First-principles data

| compound | space group | theory | remark | result |
|---|---|---|---|---|
| Al-Ag compound AlAg | P4/nmm | DFT-PBE | - | density of states within about 0.2 eV of the Fermi energy 0.394 states/eV per atom; average vF 8.904 10⁵ m/s |
| ThCr2Si2-type BaZn2P2 | - | SCAN | - | density of states within about 0.2 eV of the Fermi energy 0.021 states/eV per atom |
| lanthanum gold germanide (LaAuGe) | P6_3mc | DFT (LDA) | doubtful | density of states within about 0.2 eV of the Fermi energy 0.301 states/eV per atom |
| ZrTaCN | P4/mmm | DFT-PBE | - | density of states within about 0.2 eV of the Fermi energy 0.327 states/eV per atom; average vF 8.705 10⁵ m/s |